DFT results

formula	space group	system	functional	remark	result
Y₂FeCo₃B₄	C222, #21	+2.4% strain applied along the [001] axis	PET-OMAD-S (machine-learned potential)	-	energy difference ΔE with respect to the unstrained lattice 5.984 meV per atom; axial stress under uniaxial loading (tensile positive) 6.847 GPa
ZrWC₂	P6̄m2, #187	(0001) in-plane biaxial strain of +2.4%, no out-of-plane cell relaxation	SevenNet-l3i5 (machine-learned potential)	-	energy difference ΔE with respect to the unstrained lattice 25.44 meV per atom; average in-plane normal stress (+ tensile, − compressive) 13.36 GPa
hexagonal close-packed palladium	-	+2.25% shear deformation between [11̄00] and [0001]	CHGNet 0.3.0 (machine-learned potential)	-	energy difference ΔE with respect to the unstrained lattice 0.566 meV per atom; shear stress 0.532 GPa
FeSi-type ruthenium monosilicide	-	biaxially strained by -2.25% in the (001) plane	DFT-PBEsol	-	energy difference ΔE with respect to the unstrained lattice 13.91 meV per atom; average in-plane normal stress (+ tensile, − compressive) -7.828 GPa
Se2S	C2	-1% biaxial strain in the (001) plane	r2SCAN+rVV10	-	energy difference ΔE with respect to the unstrained lattice 0.489 meV per atom; average in-plane normal stress (+ tensile, − compressive) -0.208 GPa
Sr₂RuSnO₆	I4/m, #87	biaxially strained by +1.6% in the (001) plane	MACE-MPA-0 (machine-learned potential)	-	energy difference ΔE with respect to the unstrained lattice 4.418 meV per atom; average in-plane normal stress (+ tensile, − compressive) 3.249 GPa
BN	-	sheet, +2% biaxial strain in its plane	DFT-PBE	-	energy difference ΔE with respect to the unstrained lattice 21.78 meV per atom; mean in-plane stress (σxx + σyy)/2 (negative in compression) 6.456 N/m
Fe3Ni3Si2	Pmmm	+2% biaxial strain in the (100) plane	MACE-MPA-0 (machine-learned potential)	-	energy difference ΔE with respect to the unstrained lattice 2.911 meV per atom; average in-plane normal stress (+ tensile, − compressive) 2.020 GPa
Cd₂HgS₃	I4̄m2, #119	biaxially strained by +2% in the (001) plane	Stillinger-Weber (force field)	-	energy difference ΔE with respect to the unstrained lattice 6.353 meV per atom; average in-plane normal stress (+ tensile, − compressive) 1.995 GPa
TiNi₁₅Al₄	P4/mmm, #123	biaxially strained by +1.5% in the (110) plane	EAM (force field)	-	energy difference ΔE with respect to the unstrained lattice 3.387 meV per atom; average in-plane normal stress (+ tensile, − compressive) 2.865 GPa
ScInGaAlO6	R3	+3% biaxial strain in the (0001) plane	MACE-MPA-0 (machine-learned potential)	-	energy difference ΔE with respect to the unstrained lattice 21.86 meV per atom; average in-plane normal stress (+ tensile, − compressive) 10.37 GPa
rock-salt lead monotelluride	Fm3̄m, #225	biaxially strained by +1% in the (001) plane	PET-OMat-S (machine-learned potential)	-	energy difference ΔE with respect to the unstrained lattice 2.145 meV per atom; average in-plane normal stress (+ tensile, − compressive) 0.945 GPa
Pt₂NiCu₉	P4/mmm, #123	biaxially strained by -1% in the (110) plane	DFT (LDA)	-	energy difference ΔE with respect to the unstrained lattice 2.142 meV per atom; average in-plane normal stress (+ tensile, − compressive) -3.006 GPa
ZrTiSe₄	-	two-dimensional structure, biaxially strained in plane by +1%	DFT (LDA)	-	energy difference ΔE with respect to the unstrained lattice 1.833 meV per atom; mean in-plane stress (σxx + σyy)/2 (negative in compression) 0.852 N/m
Ga₂AlP₃	I4̄m2, #119	biaxially strained by -1.5% in the (001) plane	DFT-PBE	-	energy difference ΔE with respect to the unstrained lattice 4.063 meV per atom; average in-plane normal stress (+ tensile, − compressive) -2.041 GPa
zinc-blende ZnS	F-43m	+1.5% biaxial strain in the (110) plane	DFT-PBEsol	-	energy difference ΔE with respect to the unstrained lattice 3.650 meV per atom; average in-plane normal stress (+ tensile, − compressive) 2.159 GPa
TaWTiN₃	Cm, #8	under uniaxial strain of +1% in the [010] direction, other dimensions fixed	DFT-PBE	-	energy difference ΔE with respect to the unstrained lattice 1.713 meV per atom; axial stress under uniaxial loading (tensile positive) 6.004 GPa
GeHf₃O₈	C2, #5	+2.25% shear deformation between [001] and [010]	WC	doubtful: it includes the strain energy of another functional's geometry	energy difference ΔE with respect to the unstrained lattice 0.811 meV per atom
TaVO₅	Pnma, #62	biaxially strained by -3.6% in the (001) plane	DFT-PBEsol	-	energy difference ΔE with respect to the unstrained lattice 22.63 meV per atom; average in-plane normal stress (+ tensile, − compressive) -5.944 GPa
AgCu	P3m1	-2.25% biaxial strain in the (11-20) plane	EAM (force field)	-	energy difference ΔE with respect to the unstrained lattice 8.278 meV per atom; average in-plane normal stress (+ tensile, − compressive) -3.605 GPa
tetragonal potassium metaniobate	-	+2.4% strain applied along the [100] axis	r2SCAN+D3(BJ)	-	energy difference ΔE with respect to the unstrained lattice 7.620 meV per atom; axial stress under uniaxial loading (tensile positive) 7.844 GPa
W2MoO9	Cmmm	+3.6% biaxial strain in the (001) plane	PET-OMat-S (machine-learned potential)	-	energy difference ΔE with respect to the unstrained lattice 49.74 meV per atom; average in-plane normal stress (+ tensile, − compressive) 13.29 GPa
BiInBr6	-	sheet, +4.8% biaxial strain in its plane	DFT-PBEsol	-	energy difference ΔE with respect to the unstrained lattice 13.14 meV per atom; mean in-plane stress (σxx + σyy)/2 (negative in compression) 0.844 N/m
tungsten(IV) selenide (WSe₂)	-	two-dimensional structure, biaxially strained in plane by +2%	GFN1-xTB (tight binding)	-	energy difference ΔE with respect to the unstrained lattice 9.258 meV per atom; mean in-plane stress (σxx + σyy)/2 (negative in compression) 2.284 N/m